DFT results

Formula; Symmetry; Case; Theory; Remark; Result
chromium phosphide; #109; (100) face, 9.0 Å film; r2SCAN; -; magnetic moment 0.66 μB per atom
ordered Hf0.5Zr0.5S2; #15; sheet, 2 layers; PET-OMAD-S+D3(BJ) (machine-learned potential); -; cleaving energy 0.71 J m-2
Co4NiPd; #38; (010) face, 3.8 Å film; HSE06; doubtful: it includes the strain energy of another functional's geometry; surface energy γ 1.42 J m-2
ordered In0.75Al0.25P; #166; (11-20) face, 3.8 Å film; r2SCAN+D4; -; surface energy γ 0.65 J m-2
CrPS3Te; -; substitutional Co impurity at the Cr site in a sheet, 1 in 6; PBEsol+DMFT; -; "largest long-lived d-shell local moment in the paramagnetic state 3.111 μ_B; largest unscreened (instantaneous) d-shell local moment 3.337 μ_B"
beta-WB; Cmcm; V substituting for W, 1 in 14; r2SCAN; -; average DOS within approximately ±0.4 eV of the Fermi level 0.366 states/eV per atom
ordered Mg0.25Cd0.625Zn0.125S; #8; neutral Zn-on-Cd antisite defect (site 1 of 5), 32-atom cell, from the pure elements; HSE06; doubtful: it includes the strain energy of another functional's geometry; energy of formation -0.31 eV
RbNa2AuO2; Pnnm; (001) surface, 10.1 Å film; PBEsol; -; VBM depth below vacuum 3.07 eV
titanium disulfide; #141; substitutional Gd impurity at the Ti site, 1 in 8; PBEsol+U; doubtful; "cell spin magnetic moment 6.813 μ_B; largest local spin magnetic moment μ_spin 6.862 μ_B"
ordered Hf2In0.5Ga0.5; #124; neutral Hf-on-Ga antisite defect, 24-atom cell; TASK; -; average DOS within approximately ±0.4 eV of the Fermi level 0.620 states/eV per atom
Al2IrV; #225; -; MACE-MPA-0 (machine-learned potential); -; frequency of the lowest Γ-point optical mode (negative values denote imaginary frequencies) 85.21 cm^-1
Li3PS4; Pmn21; N substituting for S (site 2 of 3), 1 in 16; r2SCAN; -; "cell spin magnetic moment 1 μ_B; largest local spin magnetic moment μ_spin 0.459 μ_B"
NiPTa; #62; neutral B interstitial defect, 24-atom cell; r2SCAN; -; average DOS within approximately ±0.4 eV of the Fermi level 0.347 states/eV per atom
Br2Cl4KMoRb; #5; -; HISS; -; volume per atom 30.3 Å³/atom
4M-yttrium fluoroselenide; -; substitutional Sb impurity at the Se site (site 4 of 4), 1 in 16; PBEsol; doubtful; ΔE_sub 3.44 eV
AlB2-type plutonium diboride; #191; -; PBEsol; not the ground state; "average DOS within approximately ±0.4 eV of the Fermi level 1.566 states/eV per atom; spin polarization near the Fermi level 65.82 %; largest local spin magnetic moment μ_spin 3.649 μ_B"
Al2Ti; #59; (100) face, 7.7 Å film; LDA; -; work function Φ 3.92 eV
ordered PbS0.4Se0.2Te0.4; #44; (010) face, 6.2 Å film; mTASK; -; VBM depth below vacuum 4.30 eV
InAl3P2Sb2; Cmm2; neutral Sb-on-In antisite, 32-atom cell, from the pure elements; PET-OMat-S+D3(BJ) (machine-learned potential); -; energy of formation 1.30 eV
Ba3CrN3; #176; (0001) face, 5.4 Å film; r2SCAN+rVV10; -; CBM depth below vacuum 1.80 eV
Ag3Au2Pd2; #12; -; PBEsol; -; frequency of the lowest Γ-point optical mode (negative values denote imaginary frequencies) 78.89 cm^-1
SrAu2AgZn2; P-3m1; neutral Au interstitial, 36-atom cell; HSE06; -; average DOS within approximately ±0.4 eV of the Fermi level 0.334 states/eV per atom
Ba3O5V; #140; neutral Ba vacancy defect (10-fold site), 36-atom cell; PBE0; -; "calculated largest gap near E_F 2.936 eV; calculated highest occupied to lowest unoccupied eigenvalue gap 2.936 eV; cell spin magnetic moment 2 μ_B; largest local spin magnetic moment μ_spin 0.904 μ_B"
PPt3Y; #107; (100) face, 5.9 Å film; r2SCAN; -; surface energy γ 1.64 J m-2